First-principles data

O dangling bond (backed by one Si) near the interface of SiO2 on 3C-SiC(001), 3.6 Å into the amorphous SiO2 from interface 1, Fermi level at the VBM of 3C-SiC, against H2 molecules by r²SCAN (remark: one site in one model; its depth differs with its charge; not checked against measurements) => defect formation energy from the H-passivated site, charge state -1 3.99 eV